DFT results

HISS gives the (100) surface of AlHf4P [No. 97] (16.3 Å film) (remark: doubtful: it includes the strain energy of another functional's geometry) an E_surf of 2.63 J/m^2.

r2SCAN+rVV10 predicts that Mn substituting for Ti in Ti2NbSi2 [P4/mbm] (1 in 12) has a D(E) averaged from about 0.4 eV below to about 0.4 eV above EF of 0.484 states/eV per atom, a spin polarization near the Fermi level of 6.38 %, a cell spin magnetic moment of 2.46 Bohr magnetons and a maximum site-projected spin moment of 3.184 Bohr magnetons.

r2SCAN meta-GGA gives Zn3Ni2V [No. 123] a unit-cell edge length a of 2.673 Å, a lattice parameter c of 10.23 Å, a density ρ of 8.282 g/cc, a mean distance to the closest neighbouring atom of 2.511 Å and a mean bond length at the Ni site for 12-fold coordination of 2.544 Å.

TM gives the (001) surface of AgTeF6 [No. 225] (8.6 Å film) (remark: doubtful: it includes the strain energy of another functional's geometry) an E_surf of 0.18 J/m^2.

r2SCAN meta-GGA gives Ni9TiZrY [No. 160] an enthalpy of formation of -0.36 eV/atom.

r2SCAN+SOC predicts that Sc2Ta3C4 [C2/m] (remark: doubtful: it includes the strain energy of another functional's geometry) has an enthalpy of formation of -0.85 eV/atom.

r2SCAN meta-GGA predicts that Fe2Si [No. 123] has a D(E) averaged from about 0.4 eV below to about 0.4 eV above EF of 0.531 states/eV per atom, a spin polarization near the Fermi level of -35.35 % and a maximum site-projected spin moment of 2.864 Bohr magnetons.

r2SCAN+SOC gives the (10-10) surface of Y2ZrZn3 [P-3m1] (16.8 Å film) (remark: doubtful: it includes the strain energy of another functional's geometry) an E_surf of 1.35 J/m^2.

DFT-LDA gives the (11-20) surface of Ge5S2Se2Te [R3m] (7.8 Å film) (remark: doubtful: it includes the strain energy of another functional's geometry) an E_surf of 0.44 J/m^2.

HSE06 hybrid DFT gives a neutral silicon monovacancy in Ni5Si3 [No. 193] (32-atom cell) (remark: doubtful: the average over energy may be far from the value at the Fermi level itself, and can even change the other way) a D(E) averaged from about 0.4 eV below to about 0.4 eV above EF of 0.259 states/eV per atom.

HISS predicts that a (100)-oriented slab of Pd2PtHf (about 10 Å thick ({110} on the underlying tetragonal axes), with Ag for the outermost Pd) has a theoretical energy band gap of 0.00 eV.

HSE06 hybrid DFT gives a neutral oxygen monovacancy (site 3 of 3) in Eu2SO6 [No. 15] (36-atom cell) a D(E) averaged from about 0.4 eV below to about 0.4 eV above EF of 0.240 states/eV per atom, a spin polarization near the Fermi level of 100 %, a cell spin magnetic moment of 50 Bohr magnetons and a maximum site-projected spin moment of 6.275 Bohr magnetons.

PET-OMat-S (machine-learned potential) predicts that Ti3Pt2NiSi3 [P3m1] has a mean atomic volume of 16.2 Å3/atom.

optB88-vdW gives Y2MgN [No. 194] a D(E) averaged from about 0.4 eV below to about 0.4 eV above EF of 0.850 states/eV per atom.

BEEF-vdW gives an yttrium dopant on a barium site in TaLaBa2O6 [No. 148] (1 in 8) (remark: doubtful: it includes the strain energy of another functional's geometry) an energy of substitution of 1.41 eV.

HSE03 predicts that the (110) surface of Ag3Cu [P4/mmm] (8.0 Å film) (remark: doubtful) has a D(E) averaged from about 0.2 eV below to about 0.2 eV above EF of 0.316 states/eV per atom.

HSE06 hybrid DFT predicts that a selenium dopant on an oxygen site in scheelite-type WBaO4 [No. 88] (12.5% Se) has a theoretical maximum gap around the Fermi energy of 4.273 eV and a theoretical HOMO-LUMO gap of 4.273 eV.

r2SCAN meta-GGA predicts that a neutral palladium monovacancy in PdCoSi4 [No. 166] (24-atom cell) has a mean radial shift ⟨Δr⟩ of the defect's first neighbours (negative if inward) of -0.164 Å and a largest atomic shift in the host crystal of 0.230 Å.

DFT (PBEsol) predicts that the (010) surface of Ru2Y3Ge4 [No. 12] (8.6 Å film) has an E_surf of 1.66 J/m^2.

SevenNet-l3i5+D3(BJ) (machine-learned potential) gives the (001) surface of K5AuI4 [I4/mmm] (17.3 Å film) an E_surf of 0.16 J/m^2.

MACE-MPA-0 (machine-learned potential) predicts that Fe10CoPd [C2/m] has a mean atomic volume of 12.2 Å3/atom.

TM predicts that a gallium dopant on a tin site (site 3 of 3) in Sn3NbS7Se [No. 156] (1 in 9) (remark: doubtful: it includes the strain energy of another functional's geometry) has an energy of substitution of 0.81 eV.

DFT (PBEsol) predicts that Al3RaBa2Si3H3 [No. 146] has a direction-averaged hole mass mh (harmonic mean) of 0.697 m_0, a median optical transition energy of 2.606 eV and a formation energy referenced to the P3m1 phases of RaAlSiH and BaAlSiH of 2.282 meV atom⁻¹.

DFT (PBEsol) gives the (010) surface of RhTa5 [No. 65] (6.8 Å film) a vacuum work function of 4.83 eV.